{"formula": "initially clean bixbyite In2O3(111) with 1.7 O atoms per nm² each replaced by 2 Br", "case": "removal of one surface atom as InBr3(g), surface unit cell of 1.78 nm²", "xc": "RPBE//r²SCAN+rVV10", "remark": "not checked against measurements; an upper bound", "lowest removal energy found among the sites, with any ligands supplied by the surface [eV]": 2.38}
{"formula": "Si0.5Ge0.5(100)-(2×1), with one H on each dimer atom, after adsorbing 13.1 O per nm²", "case": "removal of one surface atom as SiH(g), 1.23 nm² cell", "xc": "r²SCAN+rVV10", "remark": "not checked against measurements; a rebuilt layer, which a real surface needn't reach; an upper bound; one random arrangement of the alloy", "lowest removal energy found among the sites, with any ligands supplied by the surface [eV]": 5.89}
{"formula": "clean W(110) surface after uptake of 10.6 O atoms/nm²", "case": "removal of one surface atom as W(g), surface unit cell of 0.85 nm²", "xc": "RPBE//r²SCAN+rVV10", "remark": "not checked against measurements; an upper bound", "lowest removal energy found among the sites, with any ligands supplied by the surface [eV]": 9.19}
{"formula": "pristine InP(110) after adsorption of 8.2 HF/nm²", "case": "removal of one surface atom as In(g), surface unit cell of 1.47 nm²", "xc": "r²SCAN+rVV10", "remark": "not checked against measurements; a rebuilt layer, which a real surface needn't reach; an upper bound", "lowest removal energy found among the sites, with any ligands supplied by the surface [eV]": 4.93}
{"formula": "hydroxylated bixbyite Y2O3(111) [3.1 bridging OH nm⁻², 2.1 OH nm⁻² → Cl]", "case": "removal of one surface atom as YCl3(g), surface unit cell of 1.94 nm²", "xc": "rev-vdW-DF2//r²SCAN+rVV10", "remark": "not checked against measurements; an upper bound", "lowest removal energy found among the sites, with any ligands supplied by the surface [eV]": 11.20}
{"formula": "initially bare Ru(0001), after adsorbing 5.3 F per nm²", "case": "removal of one surface atom as RuF4(g), 0.76 nm² cell", "xc": "RPBE//r²SCAN+rVV10", "remark": "not checked against measurements; an upper bound", "lowest removal energy found among the sites, with any ligands supplied by the surface [eV]": 5.06}
{"formula": "clean Al(110) surface after uptake of 17.8 Cl atoms/nm²", "case": "removal of one surface atom as AlCl2(g), surface unit cell of 0.90 nm²", "xc": "r²SCAN+rVV10", "remark": "not checked against measurements; a rebuilt layer, which a real surface needn't reach; an upper bound", "lowest removal energy found among the sites, with any ligands supplied by the surface [eV]": 2.47}
{"formula": "clean Au(100) surface after uptake of 3.0 Br atoms/nm²", "case": "removal of one surface atom as Au(g), surface unit cell of 1.34 nm²", "xc": "r²SCAN+rVV10", "remark": "not checked against measurements; an upper bound", "lowest removal energy found among the sites, with any ligands supplied by the surface [eV]": 4.16}
{"formula": "initially clean Ge(100)-p(2×2) with buckled dimers after adsorption of 3.1 F atoms per nm²", "case": "removal of one surface atom as GeF2(g), surface unit cell of 1.28 nm²", "xc": "RPBE//r²SCAN+rVV10", "remark": "not checked against measurements; an upper bound", "lowest removal energy found among the sites, with any ligands supplied by the surface [eV]": 1.76}
{"formula": "clean Ag(100) surface after uptake of 3.0 Cl atoms/nm²", "case": "removal of one surface atom as AgCl(g), surface unit cell of 1.33 nm²", "xc": "RPBE//r²SCAN+rVV10", "remark": "not checked against measurements; an upper bound", "lowest removal energy found among the sites, with any ligands supplied by the surface [eV]": 1.80}
{"formula": "AlN(10-10), with one OH on each top Al and one H on each top N, after adsorbing 8.6 HCl per nm²", "case": "removal of one surface atom as AlCl3(g), surface unit cell of 0.93 nm²", "xc": "HSE06//r²SCAN+rVV10", "remark": "not checked against measurements; a rebuilt layer, which a real surface needn't reach; an upper bound; the starting surface has a lower form", "lowest removal energy found among the sites, with any ligands supplied by the surface [eV]": 1.74}
{"formula": "Si(100)-(2×1):H (one H on each dimer atom) after adsorbing 3.4 HCl per nm²", "case": "removal of one surface atom as SiCl3(g), surface unit cell of 1.18 nm²", "xc": "rev-vdW-DF2//r²SCAN+rVV10", "remark": "not checked against measurements; a rebuilt layer, which a real surface needn't reach; an upper bound", "lowest removal energy found among the sites, with any ligands supplied by the surface [eV]": 2.98}